DFT results

HSE06 on r2SCAN geometries predicts that an In atom (bonded to 5 O; 3.88 Å from the defect) at an O vacancy holding one H (charge +1; as H on metal; the missing O was bonded to 2 In, 1 Ga and 1 Zn; nearest metals Zn at 2.1 Å, Ga at 2.2 Å, In at 2.6 Å, In at 2.7 Å and Ga at 3.3 Å) in InGaZnO4 (amorphous, low density, 4.75 g/cm³) (remark: such values missed their lab check, which had only other elements; a learned potential made the glass; the sign means little, as η is near 1) has a C_Q(¹¹⁵In) of -197 MHz.